According to rev-vdW-DF2, Hf(HCl)Cp(NH)Cl2 adsorbed on Hf/N-terminated HfN(100) (remark: an adsorbate's ring lies on the surface, and has nearly left its metal; some starts fell apart, so it may be short-lived) has an internal Hf-C bond length of the adsorbate of 2.50 Å, an internal Hf-H bond length of the adsorbate of 2.09 Å, an internal C-H bond length of the adsorbate of 1.17 Å, a longest intra-adsorbate Hf-Cl bond length of 2.87 Å, an internal Cl-H bond length of the adsorbate of 1.31 Å and an internal Hf-N bond length of the adsorbate of 1.99 Å.